First-principles data

formula, case, theory, remark, isotropic ⁶⁷Zn hyperfine coupling [MHz], principal ⁶⁷Zn hyperfine value (smallest in size) [MHz], principal ⁶⁷Zn hyperfine value (middle in size) [MHz], principal ⁶⁷Zn hyperfine value (largest in size) [MHz]
a-InGaZnO4 cooled at a rate of 270 × 10¹² K/s, "Zn atom (neighbours O at 1.80, 1.92 and 2.01 Å; nearest metal Ga at 3.08 Å; 2.19 Å from the defect) at an O vacancy holding one H (charge 0; as H on metal; the missing O was bonded to 2 In and 1 Ga; nearest metals In at 2.0 Å, Zn at 2.2 Å, Zn at 2.6 Å, Zn at 2.7 Å and Ga at 2.9 Å)", DFT-r2SCAN, not checked against measurements; a learned potential made the glass; it may ionize in a larger cell; the isotropic part lacks core polarization, -2.5, 0.8, -3.1, -5.1
amorphous oxide of Ga and Zn in the atomic ratio 1:5, "Zn atom (neighbours O at 1.93, 1.97 and 2.03 Å; nearest metal Zn at 2.80 Å; 1.5 Å from the defect) with the most spin in its sphere at an O vacancy (charge +1; the missing O was bonded to 4 Zn; nearest metals Zn at 1.5 Å, Zn at 2.0 Å, Zn at 2.0 Å, Zn at 2.9 Å and Zn at 3.5 Å)", DFT-r2SCAN, not checked against measurements; a learned potential made the glass; the isotropic part lacks core polarization; this form is never the stable one in HSE06, 137, 125, 131, 154